{"compound": "TlCeO(PO₄)", "space_group": "#15", "method": "r2SCAN meta-GGA", "energy difference between the first and second conduction bands [eV]": 0.00, "effective hole mass [m_0]": 2.8, "hole density-of-states effective mass [m_0]": 2.9, "Nv at 300 K [per cm³]": 1.2e+20, "energy separation ΔE to the next valence band [eV]": 0.28}
{"compound": "BaCeS₃ (barium cerium sulfide)", "space_group": "#62", "method": "r²SCAN+rVV10", "energy difference between the first and second conduction bands [eV]": 0.00, "effective hole mass [m_0]": 2.7, "hole density-of-states effective mass [m_0]": 5.1, "Nv at 300 K [per cm³]": 2.9e+20, "energy separation ΔE to the next valence band [eV]": 0.00}
{"compound": "Na₂CaCeF₈ (sodium calcium cerium fluoride)", "space_group": "#119", "method": "r2SCAN meta-GGA", "energy difference between the first and second conduction bands [eV]": 0.00, "effective hole mass [m_0]": 3.5, "hole density-of-states effective mass [m_0]": 3.7, "Nv at 300 K [per cm³]": 1.8e+20, "energy separation ΔE to the next valence band [eV]": 0.06}
{"compound": "K₂DyNpO₆ (potassium dysprosium neptunium oxide)", "space_group": "#225", "method": "r2SCAN meta-GGA", "energy difference between the first and second conduction bands [eV]": 0.80, "effective hole mass [m_0]": 2.4, "hole density-of-states effective mass [m_0]": 23, "Nv at 300 K [per cm³]": 2.8e+21, "energy separation ΔE to the next valence band [eV]": 0.00}
{"compound": "BaCe(PO₄)₂", "space_group": "#5", "method": "r2SCAN meta-GGA", "energy difference between the first and second conduction bands [eV]": 0.05, "effective hole mass [m_0]": 4.0, "hole density-of-states effective mass [m_0]": 5.4, "Nv at 300 K [per cm³]": 3.2e+20, "energy separation ΔE to the next valence band [eV]": 0.06}
{"compound": "NaCeO(AsO₄)", "space_group": "#15", "method": "r2SCAN meta-GGA", "energy difference between the first and second conduction bands [eV]": 0.00, "effective hole mass [m_0]": 2.1, "hole density-of-states effective mass [m_0]": 7.7, "Nv at 300 K [per cm³]": 5.4e+20, "energy separation ΔE to the next valence band [eV]": 0.42}
{"compound": "Ce(SeO₃)₂", "space_group": "#14", "method": "r2SCAN meta-GGA", "energy difference between the first and second conduction bands [eV]": 0.00, "effective hole mass [m_0]": 3.7, "hole density-of-states effective mass [m_0]": 4.4, "Nv at 300 K [per cm³]": 2.3e+20, "energy separation ΔE to the next valence band [eV]": 0.00}
{"compound": "CaCeGeO₅", "space_group": "#15", "method": "r2SCAN meta-GGA", "energy difference between the first and second conduction bands [eV]": 0.00, "effective hole mass [m_0]": 2.5, "hole density-of-states effective mass [m_0]": 4.7, "Nv at 300 K [per cm³]": 2.5e+20, "energy separation ΔE to the next valence band [eV]": 0.13}
{"compound": "Fr₃PaF₈ (francium protactinium fluoride)", "space_group": "#139", "method": "r2SCAN meta-GGA", "energy difference between the first and second conduction bands [eV]": 0.00, "effective hole mass [m_0]": 25, "hole density-of-states effective mass [m_0]": 23, "Nv at 300 K [per cm³]": 2.8e+21, "energy separation ΔE to the next valence band [eV]": 0.00}
{"compound": "Na₂LiScF₆ (sodium lithium scandium fluoride)", "space_group": "#14", "method": "r2SCAN meta-GGA", "energy difference between the first and second conduction bands [eV]": 0.00, "effective hole mass [m_0]": 13, "hole density-of-states effective mass [m_0]": 20, "Nv at 300 K [per cm³]": 2.2e+21, "energy separation ΔE to the next valence band [eV]": 0.00}
{"compound": "LiLaP₄O₁₂", "space_group": "#15", "method": "r2SCAN meta-GGA", "energy difference between the first and second conduction bands [eV]": 0.00, "effective hole mass [m_0]": 32, "hole density-of-states effective mass [m_0]": 22, "Nv at 300 K [per cm³]": 2.7e+21, "energy separation ΔE to the next valence band [eV]": 0.00}
{"compound": "NaBa₂AmO₆ (sodium barium americium oxide)", "space_group": "#225", "method": "r2SCAN meta-GGA", "energy difference between the first and second conduction bands [eV]": 0.00, "energy separation ΔE to the next valence band [eV]": 0.73}